{"compound": "GaN", "space_group": "P63mc", "system": "I2 stacking fault on (0001), with 10×10²⁰ free holes per cm³", "method": "DFT-r2SCAN", "normal displacement across the fault (positive for expansion) [Å]": 0.008}